DFT results

The (10-11) surface of GaAlO3 [R-3] (8.1 Å film) was studied in HSE06@PBE, where its EA equals 4.0 eV. Within r2SCAN meta-GGA, the orthorhombic ordered Cd0.2Hg0.8S (1 0 0) surface [Imm2] (6.2 Å thick layer) is found to have an EA of 4.5 eV. Within DFT (PBEsol), the rhombohedral YTeF (11-20) surface [R-3m] (8.2 Å thick layer) is found to have an EA of 3.6 eV. Within r²SCAN+SOC, a two-dimensional (2D) nanosheet of rhombohedral GeSb2Se2Te2 [R3m] (1 monolayer) (remark: doubtful) is found to have an EA of 4.3 eV. Within DFT (PBE), the rhombohedral Hg2PBr (11-20) surface [R3m] (6.5 Å thick layer) is found to have an EA of 3.9 eV. Within PBE+D3(BJ), a sheet of Janus SnSSe [P3m1] (2 layers) (remark: doubtful) is found to have an EA of 5.1 eV. A two-dimensional (2D) nanosheet of rhombohedral SnZnTe2 [R3m] (1 monolayer) was studied in PBE+D3(BJ) (remark: doubtful), where its EA equals 4.6 eV. Within DFT (PBE), the monoclinic Ge2BiSbTe5 (0 1 0) surface [Cm] (6.1 Å thick layer) is found to have an EA of 3.8 eV. The (010) surface of SiGe [Ama2] (22.2 Å film, hydrogen-capped) was studied in DFT (PBEsol), where its EA equals 3.9 eV. the tetragonal ordered InP0.2As0.8 (1 0 0) surface [I-4m2] (8.6 Å thick layer) was studied in DFT (PBEsol), where its EA equals 4.1 eV. Within RPBE, the tetragonal SrCdSbF (1 0 0) surface [P4/nmm] (4.4 Å thick layer) is found to have an EA of 2.6 eV. A neutral vacant Te site (Va_Te) (site 3 of 6) in a sheet of ScBiSb2Te6 (calculated in a cell of 20 atoms) was studied in DFT (PBEsol) (remark: doubtful), where its EA equals 4.5 eV.